First-principles data

HLE17 gives a neutral Cl vacancy in a sheet of AlOCl (24-atom cell) a total magnetic moment per cell of 1 Bohr magnetons and a largest on-site spin moment of 0.291 Bohr magnetons.

r²SCAN+rVV10 predicts that RuNbK$_2$O$_6$ in Fm$\bar{3}$m has an electronic density of states near the Fermi level (within about 0.4 eV) of 0.462 states/eV per atom.

r2SCAN gives Ca substituting for Ag in AgBi2O3F in P21/m (1 in 4) an energy of substitution of -3.8 eV.

LDA predicts that a (110)-oriented surface of ZnAgY$_4$ in P4/mmm (7.5 Å thick film) has an E$_{vac}$ − E$_F$ of 3.3 eV.

PET-OMat-S (machine-learned potential) gives Pd$_6$PtMo$_2$ in C2/m a G$_{Hill}$ of 80.73 GPa, a VRH-averaged elastic modulus E of 212.8 GPa, a Poisson's ratio (Voigt–Reuss–Hill average) of 0.318, a polycrystalline longitudinal sound velocity of 4.936 km/s, a transverse acoustic velocity v$_T$ in polycrystalline form of 2.551 km/s and a Debye characteristic temperature from elastic data of 342.9 K.

PBEsol gives the (010) surface of Y3Co2Sn3 in C2/m (10.8 Å film) a surface energy per unit area of 1.6 J/m².

rVV10 predicts that Mo substituting for Hf (MoHf) (13-fold site) in Hf$_3$Te$_2$ in I4/mmm (1/15 substitution) has an energy of substitution of 1.2 eV.

PBEsol predicts that neutral F in an interstitial position (F$_\text{i}$) in AlInP$_2$ in Cm (36 atoms per supercell, pure elements as reference) has an energy of formation of -2.2 eV.

r2SCAN gives the (110) surface of Sc3CoIn2 in P4/mmm (6.7 Å film) a computed VBM–CBM gap of 0.0 eV.

r2SCAN predicts that Pb substituting for Sn in Mn3SnGe2 in P6/mmm (1 in 6) has an electronic density of states near the Fermi level (within about 0.4 eV) of 0.474 states/eV per atom, an electron spin polarization in an energy window around E$_F$ of -15.96 %, a total magnetic moment per cell of 40.24 Bohr magnetons and a largest on-site spin moment of 2.563 Bohr magnetons.

HSE06 gives the (100) face of KAg2PSe4 in I-42m (3.4 Å film) a surface energy per unit area of 0.1 J/m².

PBEsol predicts that Cr substituting for Ag in chalcopyrite AgGaS2 in I-42d (1 in 8) has a total magnetic moment per cell of 4.928 Bohr magnetons and a largest on-site spin moment of 3.839 Bohr magnetons.

PBEsol predicts that the (10-10) surface of Nb2CuAl3 in P63/mmc (4.4 Å film) (remark: doubtful: the k-mesh, or the interpolation on it, may be too coarse) has an E$_{vac}$ − E$_F$ of 4.3 eV.

HSE06 predicts that a (10$\bar{1}$0)-oriented surface of Pd$_6$Ge$_2$As in P$\bar{6}$2m (17.8 Å thick film) (remark: doubtful: it includes the strain energy of another functional's geometry) has a surface energy per unit area of 1.3 J/m².

r2SCAN gives KICl2 in P63/mmc a cell length a of 4.971 Å and a c-axis length of 15.56 Å.

PBEsol predicts that Sr substituting for Ca (SrCa) (18-fold site) in PdPt$_3$CaB in P6/mmm (25% Sr doping) has an electronic density of states near the Fermi level (within about 0.4 eV) of 0.471 states/eV per atom.

PBEsol+D3(BJ) gives the (100) surface of Cs2MgSnTe4 in I-42m (13.6 Å film) a computed VBM–CBM gap of 1.4 eV.

PET-MAD-S 1.6 (machine-learned potential) gives B$_2$NP in R3m a formation energy per atom of -0.4 eV atom⁻¹.

PET-MAD-S 1.6 (machine-learned potential) gives In$_3$CuIr$_2$Mg$_3$ in P$\bar{6}$2m a B$_0$ of 95 GPa.

r2SCAN predicts that CdRe$_3$Ge$_2$ in P6/mmm has an electronic density of states near the Fermi level (within about 0.4 eV) of 0.583 states/eV per atom, a G$_{Hill}$ of 86.48 GPa, a VRH-averaged elastic modulus E of 226.3 GPa, an elastic stiffness coefficient c$_{11}$ of 361.5 GPa, an elastic stiffness coefficient c$_{12}$ of 156.1 GPa and an elastic stiffness coefficient c$_{13}$ of 105.6 GPa.

r2SCAN gives a neutral Si vacancy (next to 5 Hf, 1 Mo and 3 Ta) in Hf2TaMoSi2 in Pmn21 (24-atom cell) an electronic density of states near the Fermi level (within about 0.4 eV) of 0.435 states/eV per atom.

PBEsol+SOC gives Co2PtPdSi2 in P4mm an electronic density of states near the Fermi level (within about 0.4 eV) of 0.852 states/eV per atom.

r2SCAN predicts that N substituting for O (NO) (3-fold site) in barium zinc oxide (BaZnO$_2$) in Pnma (1/16 substitution) has a total magnetic moment per cell of 1 Bohr magnetons and a largest on-site spin moment of 0.592 Bohr magnetons.

TM gives a neutral missing As atom (VAs) in Al$_3$GaAs$_4$ in I$\bar{4}$2m (32-site supercell) (remark: doubtful: the moment doesn't fit the electron count, so bands are partly filled on this k-mesh) a computed max. energy gap near E$_F$ of 0.615 eV and a computed ε(lowest unoccupied) − ε(highest occupied) of 0.000 eV. As measured, undoped Ga0.25Al0.75As (alloy, F-43m) has a band gap of 2.0 eV (300 K, indirect, Schottky barrier photoresponse).

SevenNet-0 (machine-learned potential) predicts that a neutral missing Cd atom (VCd) (site 1 of 3) in ZnCdO$_2$ in P3m1 (36 atoms per supercell, pure elements as reference) has an energy of formation of 4.1 eV.

PBEsol gives PdTl2F6 in P-3m1 an effective mass of electrons of 2.99 m_0.

SevenNet-0+D3(BJ) (machine-learned potential) predicts that Ru substituting for In (site 2 of 6) in In6Al2P7Sb in R3m (1 in 18) has an energy of substitution of 0.0 eV.

PBEsol+SOC gives a (100)-oriented surface of Ni$_2$Nd$_2$Mg in P4/mbm (3.7 Å thick film) (remark: doubtful: differences from other cells or methods may come from unequal k-meshes, smearings or other settings) a maximum magnitude of the site-projected orbital moment of 2.390 Bohr magnetons.

vdW-DF2 predicts that the (001) surface of RuGeSi in P4/nmm (21.5 Å film) (remark: doubtful: it includes the strain energy of another functional's geometry) has a surface energy per unit area of 0.5 J/m².

rVV10 predicts that a sheet of Bi$_2$Sb$_4$S$_3$Te$_6$ in Cm (1L nanosheet) has a cleaving energy of 0.4 J/m².

HSE06 predicts that a neutral missing Al atom (VAl) in AlCu$_2$Y$_3$ in P4/mmm (24 atoms per supercell, pure elements as reference) (remark: doubtful: it includes the strain energy of another functional's geometry) has an energy of formation of 1.8 eV.

HSE06 gives Ga substituting for Si (GaSi) (site 1 of 2) in WHfSi$_2$C$_4$ in P3m1 (1/8 substitution) (remark: doubtful: it includes the strain energy of another functional's geometry) an energy of substitution of 1.4 eV.